WTi3Si4 (space group Pmm2), -4.5% uniaxial strain along [001], other dimensions held | DFT (PBE) | density of states N(E) averaged over approximately E_F ± 0.2 eV: 0.470 states/eV per atom | E_strain: 21.59 meV atom⁻¹ | uniaxial stress σ (positive in tension): -10.18 GPa
thallium iron oxide TlFeO3 (space group R-3c, #167), FM ordering | LAK | density of states N(E) averaged over approximately E_F ± 0.2 eV: 0.185 states/eV per atom | spin polarization near E_F: 16.52 % | maximum site-projected spin moment: 4.157 μ_B
SiGe (space group P2/c, #13), +1.5% (001) biaxial strain | DFT (PBE) | density of states N(E) averaged over approximately E_F ± 0.2 eV: 0.398 states/eV per atom | E_strain: 4.009 meV atom⁻¹ | average in-plane stress (σ_xx + σ_yy)/2 (tensile > 0): 2.460 GPa
Nb2AsP (space group Imm2, #44) | vdW-DF-cx (remark: doubtful) | density of states N(E) averaged over approximately E_F ± 0.2 eV: 0.176 states/eV per atom | average electron speed at the Fermi level: 3.104 10⁵ m/s
L12 LaPb3 (space group Pm-3m) | DFT-LDA | density of states N(E) averaged over approximately E_F ± 0.2 eV: 0.663 states/eV per atom
YZn (space group Pm-3m), on the lattice of LaZn | DFT (PBEsol) | density of states N(E) averaged over approximately E_F ± 0.2 eV: 1.128 states/eV per atom | average electron speed at the Fermi level: 3.208 10⁵ m/s
ZrMoMn2Ru4 intermetallic (space group R-3m, #166), +1.5% (0001) biaxial strain, out-of-plane dimension fixed | DFT-LDA | density of states N(E) averaged over approximately E_F ± 0.2 eV: 0.774 states/eV per atom | spin polarization near E_F: 56.31 % | maximum site-projected spin moment: 3.262 μ_B
CrMoCN (space group P-6m2, #187), pressurized to 8 GPa | DFT-LDA | density of states N(E) averaged over approximately E_F ± 0.2 eV: 0.363 states/eV per atom
gold gallium oxide AuGaO2 (space group P4mm, #99) | PBE+D3(BJ) | density of states N(E) averaged over approximately E_F ± 0.2 eV: 0.330 states/eV per atom | average electron speed at the Fermi level: 2.226 10⁵ m/s
tantalum germanide TaGe (space group P63/mmc, #194), at 4 GPa, starting from the NiAs-type structure | DFT (PBEsol) | density of states N(E) averaged over approximately E_F ± 0.2 eV: 0.455 states/eV per atom | average electron speed at the Fermi level: 5.770 10⁵ m/s | enthalpy relative to the zinc-blende phase: -1477 meV atom⁻¹
AuCu3Sn4 intermetallic (space group P2/m, #10), +1.5% (001) biaxial strain | PBEsol+D3(BJ)+SOC | density of states N(E) averaged over approximately E_F ± 0.2 eV: 0.331 states/eV per atom
Pt3Al (space group Pm-3m), on the lattice of Pt3Ni | DFT-LDA | density of states N(E) averaged over approximately E_F ± 0.2 eV: 0.600 states/eV per atom | average electron speed at the Fermi level: 4.102 10⁵ m/s
RhCo intermetallic (space group P3m1, #156) | DFT (PBE) | density of states N(E) averaged over approximately E_F ± 0.2 eV: 1.257 states/eV per atom | average electron speed at the Fermi level: 3.014 10⁵ m/s | spin polarization near E_F: -9.14 % | maximum site-projected spin moment: 1.695 μ_B
Ru2PtPd2Ni3 intermetallic (space group Pmm2, #25) | DFT (PBEsol) | density of states N(E) averaged over approximately E_F ± 0.2 eV: 1.594 states/eV per atom
cadmium gallium nitride Cd3GaN (space group Pm-3m, #221) | DFT (PBEsol) | density of states N(E) averaged over approximately E_F ± 0.2 eV: 0.619 states/eV per atom
fcc calcium | DFT-LDA | density of states N(E) averaged over approximately E_F ± 0.2 eV: 1.160 states/eV per atom | Drude ħω_p (rms average over x, y and z): 4.063 eV | ρ_0λ averaged over transport directions: 11.60 10⁻¹⁶ Ω m²